Simulation summary

SrAl [P63/mmc] was studied in r2SCAN+rVV10, where its density of states at the Fermi level equals 0.40 per eV per atom. Within r2SCAN meta-GGA, LaScAg [P4/nmm, tetragonal] is found to have a magnitude of e²qQ/h at the Sc site of 6.69 MHz, a frequency of the uppermost Sc NQR line of 1.43 MHz, an EFG V<sub>zz</sub> (Ag) of 5.14 ×10²¹ V/m² and an electric field gradient asymmetry η at the silver nucleus of 0.00.